First-principles data

Calculations on an H atom (of a hydroxyl; nearest O at 0.999 and 1.60 Å; its O has Zn at 1.93 Å (which has 4 O), Zn at 2.04 Å (4 O), In at 2.23 Å (6 O)) at interstitial H (charge -1; as a hydroxyl; nearest metals Ga at 2.3 Å, Zn at 2.5 Å, Zn at 2.6 Å, In at 3.0 Å and Zn at 3.1 Å) in amorphous InGaZnO4 (cooled at 3 K/ps) with r²SCAN (remark: such values missed their lab check, which had only other elements; a learned potential made the glass; it may ionize in a larger cell; metals trap two of the electrons, and in HSE06 such forms are almost never as stable as charge +1) yield a ²H C_Q of 0.189 MHz and an electric field gradient asymmetry parameter of 0.08.